* Sr2Ga2Al in C2/m: PBEsol shortest interatomic distance 2.692 Å
* Ca5Zn2Al in Fmmm, neutral Al-on-Zn antisite, 32-atom cell: optB88-vdW density of states within about 0.4 eV of the Fermi energy 0.877 states/eV per atom
* Ruddlesden–Popper Sr3Ti2O7, Ag substituting for Ti, 10% Ag: PBEsol highest spin magnetic moment among all atomic sites 0.353 μB
* Be12Mo in I4/mmm, neutral vacancy on the Mo sublattice, 52-atom cell: r²SCAN+SOC density of states within about 0.4 eV of the Fermi energy 0.165 states/eV per atom
* CsMg2Cd2As3 in P-4m2, Ba substituting for Cs, 1 in 4: mTASK calculated largest energy gap near the Fermi level 1.812 eV, calculated gap between the highest occupied and lowest unoccupied levels 0.000 eV
* PtNi3O6 in R3, neutral vacancy on the O sublattice (site 2 of 2), 40-atom cell: r²SCAN+rVV10 total spin moment m_s of the cell 0.000 μB, highest spin magnetic moment among all atomic sites 1.622 μB
* PoSe in P4/mmm: PET-MAD-S 1.6 (machine-learned potential) atomic volume 30 Å³/atom
* CsPrCdSe3 in Cmcm: PBEsol density of states within about 0.4 eV of the Fermi energy 0.938 states/eV per atom, spin polarisation near the Fermi level 99.99 %, highest spin magnetic moment among all atomic sites 2.034 μB
* Sc6Co3As2P in C2: SevenNet-0 (machine-learned potential) atomic volume 17 Å³/atom
* Ti2TaIr in P4/mmm, (110) surface, 8.7 Å film: WC density of states within about 0.2 eV of the Fermi energy 0.969 states/eV per atom
* CoNi in R-3m, Cu substituting for Co, 12.5% Cu: PBEsol density of states within about 0.4 eV of the Fermi energy 1.228 states/eV per atom, spin polarisation near the Fermi level -61.69 %, total spin moment m_s of the cell 15.94 μB, highest spin magnetic moment among all atomic sites 1.664 μB
* Ga8TeSe6S in P3m1, neutral Ga vacancy (site 6 of 8), 48-atom cell, from the pure elements: LDA (remark: doubtful: it includes the strain energy of another functional's geometry) E_f 1.3 eV
* BaIr in P63/mmc, Pd substituting for Ir (site 1 of 2), 1 in 16: r2SCAN density of states within about 0.4 eV of the Fermi energy 1.068 states/eV per atom
* Ag2ZnF5 (010) in Cmcm, 10.8 Å film: PBEsol surface energy 0.2 J m-2
* Au3Zn8 in C2/m: HSE06 atomic volume 15 Å³/atom
* YHfCoAs2 (11-20) in P63mc, 8.0 Å film: PBEsol (remark: doubtful) WF 3.9 eV
* silver monofluoride (10-10) in P63/mmc, 5.3 Å film: r2SCAN extent of the slab's atomic coordinates along the surface normal 3.173 Å, shortest interatomic distance 2.312 Å
* MgHgS2 in I-42d, Br substituting for S, 1 in 16: LDA calculated largest energy gap near the Fermi level 1.105 eV, calculated gap between the highest occupied and lowest unoccupied levels 0.000 eV
* α-sodium monouranate (100), 8.5 Å film: PBEsol electron affinity χ 4.1 eV
* Sr2IrInO6 in C2/m, neutral O vacancy (4-fold site), 30-atom cell: PBEsol density of states within about 0.4 eV of the Fermi energy 0.510 states/eV per atom, spin polarisation near the Fermi level -35.44 %, total spin moment m_s of the cell 3.964 μB, highest spin magnetic moment among all atomic sites 0.705 μB
* K4CdCl6 in R-3c, neutral K vacancy (8-fold site), 44-atom cell: r2SCAN mean outward relaxation of the nearest neighbours around the defect 0.106 Å, largest displacement of a host atom 0.168 Å
* LaPdGaAl2, thin (100)-oriented layer, about 9 Å thick ({100} on the underlying tetragonal axes), with In for the outermost Al: PBEsol WF 4.1 eV
* Co2ZnSi (110) in P4/mmm, 11.4 Å film: r2SCAN surface energy 2.1 J m-2
* LaCuS2 in P21/c, As substituting for S (3-fold site), 1 in 16: r²SCAN50 calculated gap between the highest occupied and lowest unoccupied levels 3.260 eV, total spin moment m_s of the cell 1 μB, highest spin magnetic moment among all atomic sites 0.372 μB
* Mg2HfSnO6 in R3, neutral Sn vacancy, 40-atom cell: PBEsol total spin moment m_s of the cell 4 μB, highest spin magnetic moment among all atomic sites 0.587 μB
* Ni5ZnP in P4/mmm, Te substituting for P, 1 in 4: SevenNet-l3i5 (machine-learned potential) substitution energy 2.4 eV
* AuGaBrI3 in P1, two-dimensional structure, 2 layers: HSEsol calculated energy band gap 2.8 eV
* AlB2-type molybdenum diboride, K substituting for Mo, 1 in 8: r2SCAN substitution energy 3.9 eV
* Rb2ZnGe in Cmcm: PBEsol calculated minimum direct energy gap 0.451 eV
* LiOsF6 in R-3: vdW-DF-C09 (remark: doubtful: it relaxed to a cell whose proportions differ from the given one's by over 8%) formation enthalpy -2.2 eV/atom
* Au5Cu (110) in P4/mmm, 6.1 Å film: HSE06 calculated energy band gap 0.0 eV
* K2Li2HfSe4 in C2/m: HSE06 calculated energy band gap 1.9 eV